Calculated properties

Q: What does WC give for N3VZr2 [P-3m1] (remark: doubtful)?
A: The volume is 10.8 Å3/atom.